r2SCAN+rVV10 gives HF on chlorinated r-TiO2(110) with terminal and bridging Cl densities of 2.6 and 2.6 nm⁻² (not dissociated, surface concentration 0.87E14 cm-2) a shortest bond from adsorbate F to surface Ti of 2.09 Å, a shortest hydrogen bond (F-H···Cl, from the adsorbate's H to the acceptor) of 1.74 Å and a largest change in F-H bond length on adsorption of 0.097 Å. rev-vdW-DF2 predicts that SiMe3F adsorbed on bare TiN(100) (not dissociated, surface concentration 0.86E14 cm-2) has a shortest bond from adsorbate F to surface Ti of 2.32 Å. r2SCAN+rVV10 gives HF adsorbed on bare Ti(0001) (coverage 0.84 per nm², reacted: split into F (on Ti) and H (on Ti), 1 F-H bond opened) (remark: the slab's magnetism is unchecked; the slab's magnetism is probably much exaggerated) a shortest bond from adsorbate F to surface Ti of 2.08 Å and a shortest bond from adsorbate H to surface Ti of 1.97 Å.